Simulation summary

Calculations on rhenium substituting for gallium in ZB gallium monoarsenide (neutral, 1e20 defects/cm³) with r2SCAN + T-matrix and Boltzmann transport (remark: this method missed its lab check) yield a phonon thermal conductivity k_ph at 300 K for a Casimir length of 20 nm of 6.22 W m-1 K-1, a phonon thermal conductivity k_ph at 300 K for a Casimir length of 100 nm of 12.8 W m-1 K-1 and a phonon thermal conductivity k_ph at 300 K for a Casimir length of 1000 nm of 21.9 W m-1 K-1.

With PBEsol (partly with r2SCAN force constants) + T-matrix and Boltzmann transport, we obtain for Mg on B's site in cubic BAs (F-43m) (charge -1, no free-carrier scattering) (remark: the same calculation in r2SCAN missed its lab check on dopants that give free carriers) a κ_ph (T = 300 K, n_def = 1 × 10¹⁷ cm⁻³) of 1230 W m-1 K-1, a lattice thermal conductivity (LTC) with 1 × 10^18 defects/cm^3 at T = 300 K of 1020 W m-1 K-1, a 300 K lattice thermal conductivity at a defect density of 1E19 cm-3 of 455 W m-1 K-1, a κ_latt(300 K) at a defect concentration of 1×10²⁰ cm⁻³ of 126 W m-1 K-1 and a lattice thermal conductivity (LTC) with 1 × 10^21 defects/cm^3 at T = 300 K of 42.3 W m-1 K-1.

Calculations on fluorine substituting for carbon in 4H-carborundum (P6_3mc, hexagonal) (4H polytype, hexagonal (h) C site, charge -1, F relaxed off the site, no free-carrier scattering, 1e20 defects/cm³, averaged over directions) with HSE06 (partly with r2SCAN force constants) + T-matrix and Boltzmann transport (remark: the same calculation in r2SCAN missed its lab check on dopants that give free carriers; the defect's scattering is probably a little low; from a small supercell, whose images affect the defect strongly) yield a lattice thermal conductivity at 300 K with defect scattering from force-constant changes only of 181 W m-1 K-1.

With r2SCAN + T-matrix and Boltzmann transport, we obtain for gallium vacancies in corundum-type gallium sesquioxide (charge -3, no free-carrier scattering, averaged over directions) (remark: this method missed its lab check on dopants that give free carriers; the defect's scattering is probably a little low; the change in the bonds probably reaches beyond the atoms calculated; a lower structure may have been missed; this charge state may not be the stable one) a κ_ph (T = 300 K, n_def = 1 × 10¹⁷ cm⁻³) of 16.3 W m-1 K-1, a lattice thermal conductivity (LTC) with 1 × 10^18 defects/cm^3 at T = 300 K of 16.3 W m-1 K-1, a 300 K lattice thermal conductivity at a defect density of 1E19 cm-3 of 15.9 W m-1 K-1, a κ_latt(300 K) at a defect concentration of 1×10²⁰ cm⁻³ of 13.1 W m-1 K-1 and a lattice thermal conductivity (LTC) with 1 × 10^21 defects/cm^3 at T = 300 K of 7.08 W m-1 K-1.

Calculations on a carbon interstitial in wurtzite aluminium nitride (charge +2, no free-carrier scattering, 1e20 defects/cm³, averaged over directions) with r2SCAN + T-matrix and Boltzmann transport (remark: this method missed its lab check on dopants that give free carriers; the defect's scattering is probably a little low) yield a phonon thermal conductivity k_ph at 300 K for a Casimir length of 20 nm of 25.6 W m-1 K-1, a phonon thermal conductivity k_ph at 300 K for a Casimir length of 100 nm of 47.0 W m-1 K-1 and a phonon thermal conductivity k_ph at 300 K for a Casimir length of 1000 nm of 69.7 W m-1 K-1.

Calculations on a sodium interstitial in zinc blende GeSi (F-43m, cubic) (ordered model, charge +1, no free-carrier scattering, 1e20 defects/cm³) with r2SCAN + T-matrix and Boltzmann transport (remark: this method missed its lab check on dopants that give free carriers; the real, disordered material conducts heat much less well) yield a phonon thermal conductivity at 300 K including only the defect's force-constant perturbation and not its mass of 87.9 W m-1 K-1.

With r2SCAN + T-matrix and Boltzmann transport, we obtain for boron substituting for zinc in rhombohedral ZnInGaO4 (IGZO) (R3m, rhombohedral) (ordered model, charge +1, no free-carrier scattering, 1e20 defects/cm³, averaged over directions) (remark: this method missed its lab check on dopants that give free carriers; the defect's scattering is probably a little low; the real, disordered material conducts heat much less well) a phonon thermal conductivity k_ph at 300 K for a Casimir length of 20 nm of 4.70 W m-1 K-1, a phonon thermal conductivity k_ph at 300 K for a Casimir length of 100 nm of 7.84 W m-1 K-1 and a phonon thermal conductivity k_ph at 300 K for a Casimir length of 1000 nm of 13.4 W m-1 K-1.

Calculations on Fe on Al's site in α-Al2O3 (R-3c) (neutral, 5 unpaired electrons, averaged over directions) with PBEsol (partly with r2SCAN force constants) + T-matrix and Boltzmann transport (remark: the same calculation in r2SCAN missed its lab check; leaves out scattering by the defect's spin or reorientation) yield a κ_ph (T = 300 K, n_def = 1 × 10¹⁷ cm⁻³) of 36.5 W m-1 K-1, a lattice thermal conductivity (LTC) with 1 × 10^18 defects/cm^3 at T = 300 K of 36.4 W m-1 K-1, a 300 K lattice thermal conductivity at a defect density of 1E19 cm-3 of 35.8 W m-1 K-1, a κ_latt(300 K) at a defect concentration of 1×10²⁰ cm⁻³ of 31.6 W m-1 K-1 and a lattice thermal conductivity (LTC) with 1 × 10^21 defects/cm^3 at T = 300 K of 20.7 W m-1 K-1.

With r2SCAN + T-matrix and Boltzmann transport, we obtain for zinc substituting for boron in cubic BN (boron nitride) (F-43m, cubic) (charge -1, no free-carrier scattering) (remark: this method missed its lab check on dopants that give free carriers; the defect's scattering is probably a little low) a κ_ph (T = 300 K, n_def = 1 × 10¹⁷ cm⁻³) of 811 W m-1 K-1, a lattice thermal conductivity (LTC) with 1 × 10^18 defects/cm^3 at T = 300 K of 784 W m-1 K-1, a 300 K lattice thermal conductivity at a defect density of 1E19 cm-3 of 655 W m-1 K-1, a κ_latt(300 K) at a defect concentration of 1×10²⁰ cm⁻³ of 346 W m-1 K-1 and a lattice thermal conductivity (LTC) with 1 × 10^21 defects/cm^3 at T = 300 K of 108 W m-1 K-1.

With r2SCAN + T-matrix and Boltzmann transport, we obtain for Sn on Si's site in beta-Si3N4 (P63/m) (neutral, 1e20 defects/cm³, averaged over directions) (remark: this method missed its lab check; may not be converged in the phonon mesh; this method makes the pure crystal's conductivity far too high) a phonon thermal conductivity at 300 K with the defect's mass mismatch but unchanged force constants of 85.9 W m-1 K-1 and a lattice thermal conductivity at 300 K with defect scattering from force-constant changes only of 121 W m-1 K-1.

Calculations on boron substituting for magnesium in cubic MgO (magnesium monoxide) (Fm-3m, cubic) (charge +1, B relaxed off the site, no free-carrier scattering, 1e20 defects/cm³) with PBEsol (partly with r2SCAN force constants) + T-matrix and Boltzmann transport (remark: the same calculation in r2SCAN missed its lab check on dopants that give free carriers; the defect's scattering is probably a little low) yield a lattice thermal conductivity at 300 K with defect scattering from force-constant changes only of 39.6 W m-1 K-1.

With PBEsol (partly with r2SCAN force constants) + T-matrix and Boltzmann transport, we obtain for zirconium substituting for indium in zinc blende indium monoarsenide (charge +1, no free-carrier scattering) (remark: the same calculation in r2SCAN missed its lab check on dopants that give free carriers; the defect's scattering is probably a little low; the host's gap nearly or wholly closes in this functional) a κ_ph (T = 300 K, n_def = 1 × 10¹⁷ cm⁻³) of 20.8 W m-1 K-1, a lattice thermal conductivity (LTC) with 1 × 10^18 defects/cm^3 at T = 300 K of 20.6 W m-1 K-1, a 300 K lattice thermal conductivity at a defect density of 1E19 cm-3 of 18.7 W m-1 K-1, a κ_latt(300 K) at a defect concentration of 1×10²⁰ cm⁻³ of 12.1 W m-1 K-1 and a lattice thermal conductivity (LTC) with 1 × 10^21 defects/cm^3 at T = 300 K of 5.65 W m-1 K-1.

Calculations on fluorine substituting for oxygen in bixbyite diindium trioxide (Ia-3, cubic) (charge +1, no free-carrier scattering) with HSE06 (partly with r2SCAN force constants) + T-matrix and Boltzmann transport (remark: the same calculation in r2SCAN missed its lab check on dopants that give free carriers; the defect's scattering is probably a little low; the change in the bonds probably reaches beyond the atoms calculated) yield a κ_ph (T = 300 K, n_def = 1 × 10¹⁷ cm⁻³) of 12.8 W m-1 K-1, a lattice thermal conductivity (LTC) with 1 × 10^18 defects/cm^3 at T = 300 K of 12.8 W m-1 K-1, a 300 K lattice thermal conductivity at a defect density of 1E19 cm-3 of 12.7 W m-1 K-1, a κ_latt(300 K) at a defect concentration of 1×10²⁰ cm⁻³ of 12.4 W m-1 K-1 and a lattice thermal conductivity (LTC) with 1 × 10^21 defects/cm^3 at T = 300 K of 10.5 W m-1 K-1.

With r2SCAN + T-matrix and Boltzmann transport, we obtain for Zr on Si's site in diamond cubic Si (Fd-3m) (neutral, Zr relaxed off the site, 1e20 defects/cm³) (remark: this method missed its lab check) a phonon thermal conductivity k_ph at 300 K for a Casimir length of 20 nm of 11.6 W m-1 K-1, a phonon thermal conductivity k_ph at 300 K for a Casimir length of 100 nm of 19.6 W m-1 K-1 and a phonon thermal conductivity k_ph at 300 K for a Casimir length of 1000 nm of 29.1 W m-1 K-1.

Calculations on phosphorus substituting for nitrogen in wurtzite gallium mononitride (neutral, 1e20 defects/cm³, averaged over directions) with r2SCAN + T-matrix and Boltzmann transport (remark: this method missed its lab check) yield a phonon thermal conductivity at 300 K with the defect's mass mismatch but unchanged force constants of 232 W m-1 K-1 and a lattice thermal conductivity at 300 K with defect scattering from force-constant changes only of 171 W m-1 K-1.

With PBEsol (partly with r2SCAN force constants) + T-matrix and Boltzmann transport, we obtain for germanium substituting for indium in zinc blende indium monophosphide (F-43m, cubic) (charge +1, no free-carrier scattering, 1e20 defects/cm³) (remark: the same calculation in r2SCAN missed its lab check on dopants that give free carriers) a phonon thermal conductivity at 300 K with the defect's mass mismatch but unchanged force constants of 38.7 W m-1 K-1.

With HSE06 (partly with r2SCAN force constants) + T-matrix and Boltzmann transport, we obtain for a vacancy on Zn's site in wurtzite ZnO (P63mc) (charge -2, no free-carrier scattering, averaged over directions) (remark: the same calculation in r2SCAN missed its lab check on dopants that give free carriers; the defect's scattering is probably a little low; a lower structure may have been missed; this charge state may not be the stable one; rough, as an atom is too loosely held to be harmonic) a κ_ph (T = 300 K, n_def = 1 × 10¹⁷ cm⁻³) of 54.0 W m-1 K-1, a lattice thermal conductivity (LTC) with 1 × 10^18 defects/cm^3 at T = 300 K of 53.1 W m-1 K-1, a 300 K lattice thermal conductivity at a defect density of 1E19 cm-3 of 46.3 W m-1 K-1, a κ_latt(300 K) at a defect concentration of 1×10²⁰ cm⁻³ of 25.9 W m-1 K-1 and a lattice thermal conductivity (LTC) with 1 × 10^21 defects/cm^3 at T = 300 K of 8.62 W m-1 K-1.

With PBEsol (partly with r2SCAN force constants) + T-matrix and Boltzmann transport, we obtain for germanium substituting for antimony in zinc blende aluminium antimonide (charge -1, no free-carrier scattering) (remark: the same calculation in r2SCAN missed its lab check on dopants that give free carriers; the defect's scattering is probably a little low) a κ_ph (T = 300 K, n_def = 1 × 10¹⁷ cm⁻³) of 40.8 W m-1 K-1, a lattice thermal conductivity (LTC) with 1 × 10^18 defects/cm^3 at T = 300 K of 40.6 W m-1 K-1, a 300 K lattice thermal conductivity at a defect density of 1E19 cm-3 of 39.5 W m-1 K-1, a κ_latt(300 K) at a defect concentration of 1×10²⁰ cm⁻³ of 32.7 W m-1 K-1 and a lattice thermal conductivity (LTC) with 1 × 10^21 defects/cm^3 at T = 300 K of 17.2 W m-1 K-1.

With PBEsol (partly with r2SCAN force constants) + T-matrix and Boltzmann transport, we obtain for nitrogen substituting for oxygen in tetragonal rutile tin(IV) oxide (charge -1, no free-carrier scattering, averaged over directions) (remark: the same calculation in r2SCAN missed its lab check on dopants that give free carriers; the defect's scattering is probably a little low) a κ_ph (T = 300 K, n_def = 1 × 10¹⁷ cm⁻³) of 38.4 W m-1 K-1, a lattice thermal conductivity (LTC) with 1 × 10^18 defects/cm^3 at T = 300 K of 38.3 W m-1 K-1, a 300 K lattice thermal conductivity at a defect density of 1E19 cm-3 of 38.1 W m-1 K-1, a κ_latt(300 K) at a defect concentration of 1×10²⁰ cm⁻³ of 36.1 W m-1 K-1 and a lattice thermal conductivity (LTC) with 1 × 10^21 defects/cm^3 at T = 300 K of 26.8 W m-1 K-1.

With r2SCAN + T-matrix and Boltzmann transport, we obtain for interstitial Al in C (Fd-3m) (charge +2, 1 unpaired electron, no free-carrier scattering) (remark: this method missed its lab check on dopants that give free carriers; leaves out scattering by the defect's spin or reorientation) a κ_ph (T = 300 K, n_def = 1 × 10¹⁷ cm⁻³) of 2320 W m-1 K-1, a lattice thermal conductivity (LTC) with 1 × 10^18 defects/cm^3 at T = 300 K of 2150 W m-1 K-1, a 300 K lattice thermal conductivity at a defect density of 1E19 cm-3 of 1380 W m-1 K-1 and a κ_latt(300 K) at a defect concentration of 1×10²⁰ cm⁻³ of 561 W m-1 K-1.